compound, space group, functional, remark, result
tetragonal ZnAc2O4, "I4/mmm, No. 139", DFT-PBEsol, -, density 9.479 g/cm³; mean distance to the nearest neighbour 2.213 Å; lattice constant a 3.938 Å; lattice constant c 13.18 Å; mean distance from the Zn site to its 4 nearest neighbours 1.969 Å
tetragonal Rh5GaP, "P4/mmm, No. 123", HSEsol, without LO-TO splitting, top optical phonon 370 cm-1